Simulation summary

a parallel-plate capacitor of wurtzite-type Al₀.₆₇Sc₀.₃₃N(0001) with both Mo(110) plates grounded (8 cation planes thick, ordered alloy with zigzag chains of the rarer cation, bcc Mo strained to fit the film, abrupt single-domain model, with Nb in place of the metal of the electrode's first plane at its top interface) was studied in PBEsol on r²SCAN+rVV10 geometries (remark: not checked against measurements; such voltages were far off in lab checks, mostly with the wrong sign), where its built-in voltage (top electron barrier minus bottom, at zero displacement field) equals -0.20 V.